crystal & symmetry & case & experiment & method & remark & electron effective mass [m_e] \\
\hline
ClHPb & P4/nmm & fixed PbFCl cell & - & GLLB-SC & - & 0.34 \\
HfNiGe & F-43m & - & - & WC & - & 0.61 \\
3C-silicon carbide & F-43m & -2.4% [110] uniaxial strain, lateral dimensions fixed & unstrained SiC (3C, F-43m): electron mass = 0.32 m_e (conductivity) & GGA-PBEsol & - & 0.29 \\
C2SiTi & R3m & - & - & GGA-PBEsol & doubtful & 0.77 \\
zinc-blende boron phosphide & F-43m & under 3 GPa pressure & BP (zincblende, F-43m) at ambient pressure: electron mass = 0.67 m_e (300 K) & GLLB-SC & - & 0.31 \\
antifluorite sodium selenide & - & under 0.5 GPa pressure & - & GGA-PBE & - & 0.24 \\
T2-Al2C2Mg & - & - & - & WC & - & 0.35 \\
cubic BAs & F-43m & +1.6% biaxial strain in the (111) plane & - & GGA-PBE & - & 0.30 \\
Al3InSb4 & P-43m & - & - & GGA-PBEsol & - & 0.12 \\
zinc-blende indium(III) phosphide & - & uniaxial strain ∥ [110]: -2.4% & unstrained InP (zincblende, F-43m): electron mass = 0.077 m_e (300 K) & GGA-PBE & - & 0.04 \\
CuAu-ordered GaAlN2 & P-4m2 & +2.4% biaxial strain in the (001) plane, other dimensions held & - & GGA-PBE & - & 0.23 \\
In2N3Sc & P-3m1 & - & - & LDA & - & 0.17 \\